DFT results

| compound | symmetry | functional | DOS(EF) [per eV per atom] |
|---|---|---|---|
| ZrRhZn4 | F-43m | r2SCAN meta-GGA | 1.00 |
| Ti4Ir2Cu3 | P-3m1, No. 164 | r2SCAN meta-GGA | 0.40 |
| BaSrPtAg | F-43m, No. 216 | r2SCAN meta-GGA | 0.55 |
| MgNiRhSb | F-43m, No. 216 | r2SCAN meta-GGA | 0.60 |
| La4GaNTe | Cmcm | r²SCAN+rVV10 | 0.70 |
| Y5SiSe5 | C2/m, No. 12 | r²SCAN+rVV10 | 0.20 |
| Ba3Ga2 | C2/c, No. 15 | r2SCAN meta-GGA | 0.50 |
| CuTa4S8 | P-1 | r²SCAN+rVV10 | 0.41 |
| Ti3Co2Sn3 | P-62m, No. 189 | r2SCAN meta-GGA | 0.66 |
| SrMoNiP2 | I-4m2, No. 119 | r2SCAN meta-GGA | 0.38 |
| Ni4Cu | I4/m, No. 87 | r2SCAN meta-GGA | 0.94 |
| HoSb | Fm-3m | r²SCAN+rVV10 | 0.11 |